Simulation summary

## hcp Ti, Ga–vacancy pair (GaTi–VTi), lowest-energy state along the hop path
PBEsol results
solute local moment: 0.0 μ_B
total magnetization change on defect formation: 0.0 μ_B

## W [Im-3m], substitutional Fe (FeW)
RPBE results
solute local moment: 2.4 μ_B
total magnetization change on defect formation: 2.9 μ_B

## Ni [Fm-3m], Co on Ni's site
RPBE results
solute local moment: 1.8 μ_B
total magnetization change on defect formation: 1.2 μ_B

## alpha-Co, substitutional Au (AuCo)
RPBE results
solute local moment: 0.1 μ_B
total magnetization change on defect formation: -1.7 μ_B

## Au [Fm-3m], Co–vacancy pair (CoAu–VAu), lowest-energy state along the hop path
PBEsol results
solute local moment: 1.8 μ_B
total magnetization change on defect formation: 1.7 μ_B

## hcp Ru [P6_3/mmc], substitutional Cr (CrRu)
r2SCAN results
solute local moment: 2.0 μ_B
total magnetization change on defect formation: 0.9 μ_B

## face-centered cubic Ag, substitutional Ru (RuAg)
PBEsol results
solute local moment: 0.0 μ_B
total magnetization change on defect formation: 0.0 μ_B

## fcc Al, substitutional Fe (FeAl)
PBEsol results
solute local moment: 0.2 μ_B
total magnetization change on defect formation: 0.2 μ_B

## fcc Rh, substitutional Ni (NiRh)
RPBE results
solute local moment: 0.0 μ_B
total magnetization change on defect formation: 0.0 μ_B

## Cu [Fm-3m], Co on Cu's site
r2SCAN results
solute local moment: 1.8 μ_B
total magnetization change on defect formation: 1.8 μ_B

## fcc Pt, substitutional Cr (CrPt)
RPBE results
solute local moment: 2.6 μ_B
total magnetization change on defect formation: 0.4 μ_B

## WC-type TaN, substitutional O impurity at the N site adjacent to a vacancy on the N sublattice (ON–VN), lowest-energy state along the hop path
r2SCAN results
remark: a doubtful electronic state; not checked against measurements
solute local moment: 0.0 μ_B
total magnetization change on defect formation: 1.4 μ_B

## bcc Fe [Im-3m], Ti on Fe's site
RPBE results
solute local moment: -0.8 μ_B
total magnetization change on defect formation: -3.8 μ_B

## fcc Ir [Fm-3m], substitutional Fe (FeIr)
RPBE results
solute local moment: 2.8 μ_B
total magnetization change on defect formation: 2.9 μ_B

## MnP-type NiSi [Pnma], substitutional Cr impurity at the Ni site adjacent to a vacancy on the Ni sublattice (CrNi–VNi), lowest-energy state along the hop path
RPBE results
remark: not checked against measurements
solute local moment: 1.0 μ_B
total magnetization change on defect formation: 1.1 μ_B

## Mo [Im-3m], substitutional Fe (FeMo)
PBEsol results
solute local moment: 2.3 μ_B
total magnetization change on defect formation: 2.7 μ_B